| Formula | Case | Theory | Remark | Result |
|---|---|---|---|---|
| potassium–hafnium neutral-atom pair in isolation | lowest electronic state found, relative to the separate atoms | scalar-relativistic r2SCAN | not checked against measurements; lacks spin-orbit coupling, which matters here | pair potential V(r) at r = 1 Å 142.8 eV; pair potential V(r) at r = 1.1 Å 93.95 eV; pair potential V(r) at r = 1.2 Å 63.23 eV; pair potential V(r) at r = 1.3 Å 43.20 eV; pair potential V(r) at r = 1.4 Å 29.78 eV; pair potential V(r) at r = 1.5 Å 20.47 eV |
| iron–copper neutral-atom pair in isolation | lowest electronic state found, relative to the separate atoms | scalar-relativistic Hartree-Fock | not checked against measurements | pair potential V(r) at r = 1.2 Å 35.34 eV; pair potential V(r) at r = 1.3 Å 22.87 eV; pair potential V(r) at r = 1.4 Å 15.16 eV; pair potential V(r) at r = 1.5 Å 10.23 eV; pair potential V(r) at r = 1.6 Å 6.975 eV; pair potential V(r) at r = 1.8 Å 3.230 eV |
| hydrogen–krypton neutral-atom pair in isolation | lowest electronic state found, relative to the separate atoms | scalar-relativistic PBE0 | not checked against measurements | pair potential V(r) at r = 0.6 Å 58.07 eV; pair potential V(r) at r = 0.7 Å 35.53 eV; pair potential V(r) at r = 0.8 Å 22.20 eV; pair potential V(r) at r = 0.9 Å 14.32 eV; pair potential V(r) at r = 1 Å 9.633 eV; pair potential V(r) at r = 1.1 Å 6.724 eV |
| palladium–rhenium neutral-atom pair in isolation | lowest electronic state found, relative to the separate atoms | scalar-relativistic r2SCAN | not checked against measurements | pair potential V(r) at r = 0.9 Å 401.8 eV; pair potential V(r) at r = 1 Å 242.0 eV |
| cobalt–krypton neutral-atom pair in isolation | lowest electronic state found, relative to the separate atoms | scalar-relativistic LDA | not checked against measurements | pair potential V(r) at r = 0.6 Å 871.6 eV; pair potential V(r) at r = 0.7 Å 509.9 eV; pair potential V(r) at r = 0.8 Å 295.2 eV; pair potential V(r) at r = 0.9 Å 172.1 eV; pair potential V(r) at r = 1 Å 104.5 eV; pair potential V(r) at r = 1.1 Å 64.87 eV |
| an isolated pair of neutral Ba and Bi atoms | lowest electronic state found, relative to the separate atoms | scalar-relativistic r2SCAN | not checked against measurements; lacks spin-orbit coupling, which matters here | pair potential V(r) at r = 1.2 Å 180.2 eV; pair potential V(r) at r = 1.3 Å 124.6 eV; pair potential V(r) at r = 1.4 Å 87.31 eV; pair potential V(r) at r = 1.5 Å 61.59 eV; pair potential V(r) at r = 1.6 Å 43.43 eV; pair potential V(r) at r = 1.8 Å 21.13 eV |
| lithium–manganese neutral-atom pair in isolation | lowest electronic state found, relative to the separate atoms | scalar-relativistic ωB97M-V | not checked against measurements | pair potential V(r) at r = 1.3 Å 5.966 eV; pair potential V(r) at r = 1.4 Å 4.424 eV; pair potential V(r) at r = 1.5 Å 3.321 eV; pair potential V(r) at r = 1.6 Å 2.498 eV; pair potential V(r) at r = 1.8 Å 1.394 eV; pair potential V(r) at r = 2 Å 0.775 eV |
| carbon–silver neutral-atom pair in isolation | lowest electronic state found, relative to the separate atoms | scalar-relativistic LDA | not checked against measurements | pair potential V(r) at r = 1.6 Å -1.510 eV; pair potential V(r) at r = 1.8 Å -2.583 eV |
| beryllium–nitrogen neutral-atom pair in isolation | lowest electronic state found, relative to the separate atoms | scalar-relativistic CCSD(T) | not checked against measurements | pair potential V(r) at r = 0.25 Å 471.4 eV; pair potential V(r) at r = 0.3 Å 312.7 eV; pair potential V(r) at r = 0.35 Å 215.8 eV; pair potential V(r) at r = 0.4 Å 154.7 eV; pair potential V(r) at r = 0.45 Å 114.8 eV; pair potential V(r) at r = 0.5 Å 87.83 eV |
| an isolated pair of neutral Pd and Hf atoms | lowest electronic state found, relative to the separate atoms | scalar-relativistic MP2 | not checked against measurements | pair potential V(r) at r = 0.9 Å 370.2 eV; pair potential V(r) at r = 1 Å 220.4 eV |
| vanadium–xenon neutral-atom pair in isolation | lowest electronic state found, relative to the separate atoms | scalar-relativistic MP2 | not checked against measurements | pair potential V(r) at r = 1.5 Å 26.21 eV; pair potential V(r) at r = 1.6 Å 17.95 eV; pair potential V(r) at r = 1.8 Å 8.419 eV; pair potential V(r) at r = 2 Å 4.081 eV; pair potential V(r) at r = 2.2 Å 1.810 eV; pair potential V(r) at r = 2.4 Å 0.734 eV |
| an isolated pair of neutral As and Se atoms | lowest electronic state found, relative to the separate atoms | scalar-relativistic Hartree-Fock | not checked against measurements | pair potential V(r) at r = 0.25 Å 11349.0 eV; pair potential V(r) at r = 0.3 Å 7356.2 eV; pair potential V(r) at r = 0.35 Å 4894.0 eV; pair potential V(r) at r = 0.4 Å 3422.9 eV; pair potential V(r) at r = 0.45 Å 2452.7 eV; pair potential V(r) at r = 0.5 Å 1783.7 eV |